Computed values

formula & symmetry & system & theory & plasma frequency ω_p (r²SCAN, with any spin-orbit correction) [eV] \\
\hline
Sc2TaReC4 & P6_3/mmc, no. 194 & spin-orbit: if heavy & the bands' velocities (r2SCAN, with PBEsol's spin-orbit correction) & 1.97 \\
ScPt2Al & P6_3/mmc, no. 194 & spin-orbit: if heavy & the bands' velocities (r2SCAN, with PBEsol's spin-orbit correction) & 4.38 \\